Compound & Space group & Case & Functional & Remark & Surface energy [J/m2] \\
\hline
(1 0 -1) Y6RhSe5 surface & C2/m, #12 & - & r2SCAN & - & 0.70 \\
(1 2 0) PbHg10Ge4Te20 surface & I-4, #82 & - & r2SCAN & - & 0.22 \\
(01-15) KNaBi2Te4 surface & R-3m, #166 & - & r²SCAN+rVV10 & - & 0.38 \\
(1 0 2) Mg5TeSe3S surface & P21, #4 & - & r2SCAN & - & 0.48 \\
(1 0 1) NaMgCuSi surface & Pmn21, #31 & - & r2SCAN & - & 0.47 \\
(1 0 3) Rh4Ga2Al3 surface & I4/mmm, #139 & - & r2SCAN & - & 1.39 \\
CaIn2Se4 & Pnma & (100) surface & r²SCAN+rVV10 & perhaps lowered by a distortion & 0.58 \\
(0 1 0) MnIn4ON4 surface & Cmc21, #36 & - & r²SCAN+rVV10 & - & 1.34 \\
Ag3AsO4 & P-43n & (100) surface & r2SCAN & - & 0.46 \\
(01-12) CsSc2SbTe2 surface & P-3m1, #164 & - & r2SCAN & - & 0.29 \\
(1 0 0) Mg3Ni20B6 surface & Fm-3m, #225 & no spin & r2SCAN & - & 2.41 \\
(2 0 1) Sc2HfNbC2N2 surface & Cmmm, #65 & - & r2SCAN & - & 1.56 \\
ScWN3 & R3c & (11-26) surface & r2SCAN & - & 1.66 \\
(1 1 0) CsCl-type MgTl surface & - & - & r2SCAN & - & 0.42 \\
(1 0 3) SrPd4Al surface & P4/mmm, #123 & - & r2SCAN & - & 1.05 \\
(01-11) LiCuAl surface & P3m1, #156 & - & r2SCAN & - & 1.08 \\